First-principles data

| Formula | Symmetry | Method | ΔH$_f$ [eV/atom] |
|---|---|---|---|
| tetragonal Au$_3$MgSr$_2$As$_4$ | P$\bar{4}$m2, #115 | r²SCAN | -0.68 |
| monoclinic Re$_2$OF$_8$ | C2/m, #12 | r2SCAN+rVV10 | -2.19 |
| monoclinic Al$_{11}$PtY | C2/m, #12 | r²SCAN | -0.28 |
| monoclinic PuLiBr$_5$ | C2/c, #15 | r2SCAN+rVV10 | -1.56 |
| orthorhombic Cu$_4$RbBr$_7$ | Pmn2$_1$, #31 | r2SCAN+rVV10 | -0.67 |
| tetragonal Pt$_5$Rh$_4$ | I4/mmm, #139 | r²SCAN | -0.02 |
| monoclinic B$_{18}$H$_{16}$S$_2$ | P2$_1$/c, #14 | r2SCAN+rVV10 | -0.09 |
| RaNpO3 | Imma | r²SCAN | -3.37 |